Si(111), with one H on each top Si atom, O atom (in ClMoO2; bonded to Mo; one of 2 alike) of the adsorbed product of the step Si-H* + MoO2Cl2 → Si-MoO2Cl* + HCl, coverage 0.87 per nm² by r²SCAN on r²SCAN+rVV10 geometries (remark: the product may have lower forms) -> Q$_{Bader}$ of O (ground state) -0.80 e
methylated a-SiO$_{2}$ (SiOCH model) with 2.8 Si-CH$_{3}$ and 1.4 OH per nm², reaction O-H* + RuCpEt(CO)2 → O-Ru(C5H5)(CO)2* + C2H6 (RuCpEt(CO)2 = dicarbonyl(cyclopentadienyl)(ethyl)ruthenium), 1.45 nm² periodic slab, gas held at 10 Pa by transition-state theory on ωB97M-V//r²SCAN+rVV10 (remark: r2SCAN+rVV10 missed its lab check on sticking probabilities; a lower path may exist; one patch of a glass that a learned potential made; the slab may have a lower form; with estimated vibrations) -> log₁₀ of the net reaction rate per surface site (s⁻¹) at 150 °C, side reactions ignored -10.1, log₁₀ of the net reaction rate per surface site (s⁻¹) at 250 °C, side reactions ignored -8.5, log₁₀ of the net reaction rate per surface site (s⁻¹) at 350 °C, side reactions ignored -7.3, log₁₀ of the net reaction rate per surface site (s⁻¹) at 450 °C, side reactions ignored -6.4